Computed values

Compound	Symmetry	Theory	Remark	Result
Ta4Ni2O	Fd-3m	DFT (r2SCAN)	-	first-step mass gain due to Mg uptake 1.0 %
trirutile MgTa₂O₆(100) on top of cubic GeTe(100)	-	r²SCAN+rVV10 with HSE06 band edges	-	Ev(MgTa₂O₆) - Ev(GeTe) -4.34 eV; Ec(MgTa₂O₆) - Ec(GeTe) -0.178 eV
Y₃Pa₄C₁₀	I4/mmm, tetragonal	DFT (r2SCAN)	-	compression modulus 154 GPa
hexagonal Hf(0001) on tetragonal ZrO₂(101)	-	r²SCAN+rVV10 with HSE06 band edges	this method failed a lab check: a barrier's change between two metals on one substrate	electron barrier height 1.03 eV; hole barrier height 4.66 eV